crystal, space group, case, method, result
Fe7Co2, P-3m1, +1.5% biaxial (0001) strain at constant perpendicular cell length, PET-OMat-S (machine-learned potential), "energy relative to the unstrained cell 6.863 meV/atom; mean in-plane stress, positive in tension 6.221 GPa"
rock-salt YSe, Fm-3m, +0.8% uniaxial strain along [001], SevenNet-l3i5 (machine-learned potential), "energy relative to the unstrained cell 0.786 meV/atom; uniaxial stress, positive in tension 1.286 GPa"
InYAl2N4, P3m1, +3% biaxial strain in the (0001) plane, PET-OMat-S (machine-learned potential), "energy relative to the unstrained cell 15.88 meV/atom; mean in-plane stress, positive in tension 5.768 GPa"
Sr2RuCuZn6, C2/m, +2% equibiaxial strain in (001), PET-OMat-S (machine-learned potential), "energy relative to the unstrained cell 2.913 meV/atom; mean in-plane stress, positive in tension 1.087 GPa"
Pb6S2SeTe3, C2/m, -0.75% equibiaxial strain in (001), SevenNet-0 (machine-learned potential), "energy relative to the unstrained cell 0.520 meV/atom; mean in-plane stress, positive in tension -0.346 GPa"
CoPt7, Fm-3m, -1% biaxial strain in the (001) plane, MEAM (force field), "energy relative to the unstrained cell 2.306 meV/atom; mean in-plane stress, positive in tension -2.581 GPa"
Ag5Cu3, Amm2, uniaxial [010] strain of +1.6%, EAM (force field), "energy relative to the unstrained cell 0.557 meV/atom; uniaxial stress, positive in tension 0.674 GPa"
Ta3Nb, Cmcm, under +2.25% shear between [001] and [100], PET-MAD-S 1.6 (machine-learned potential), energy relative to the unstrained cell 1.026 meV/atom; shear stress 0.829 GPa
ZnCdGe2P2As2, C2, under +1.5% shear between [010] and [100], CHGNet 0.3.0 (machine-learned potential), energy relative to the unstrained cell 0.107 meV/atom; shear stress 0.103 GPa
beta-MoSi2, P6222, -0.8% biaxial strain in the (10-10) plane, r²SCAN, "energy relative to the unstrained cell 2.937 meV/atom; mean in-plane stress, positive in tension -4.343 GPa"
Ba3SrMg2Si4O14, Cm, "+3% [010] uniaxial strain, lateral dimensions fixed", GGA-PBEsol, "energy relative to the unstrained cell 6.036 meV/atom; uniaxial stress, positive in tension 4.521 GPa"
MgZnPt6, Fm-3m, -1.6% equibiaxial strain in (111), PET-OMAD-S (machine-learned potential), "energy relative to the unstrained cell 8.876 meV/atom; mean in-plane stress, positive in tension -6.069 GPa"
ThZrTiO6, Cm, -1.6% uniaxial strain along [100], MACE-MPA-0 (machine-learned potential), "energy relative to the unstrained cell 1.620 meV/atom; uniaxial stress, positive in tension -2.217 GPa"
InCuAl2O4, P-6m2, uniaxial [11-20] strain of -1.5%, r²SCAN, "energy relative to the unstrained cell 2.476 meV/atom; uniaxial stress, positive in tension -4.734 GPa"
COSe, R3m, "+4.5% biaxial strain in the (10-10) plane, other dimensions held", r²SCAN+D3(BJ), "energy relative to the unstrained cell 4.686 meV/atom; mean in-plane stress, positive in tension 0.585 GPa"
HfTi4MoSi4, P4/m, +2.4% uniaxial strain along [110], MACE-MPA-0 (machine-learned potential), "energy relative to the unstrained cell 6.182 meV/atom; uniaxial stress, positive in tension 5.296 GPa"